Calculated properties

Within DFT-HSE06, an O vacancy near the interface of SiO2 on Ge(001) (0.7 Å into the amorphous SiO2 from interface 2, at a site bonded to 1 Ge + 1 Si) (remark: one site in one model; this method missed its lab check) is found to have a one third of the trace of the 73Ge hyperfine tensor A, atom with the most spin, charge state +1 of -204.0 MHz.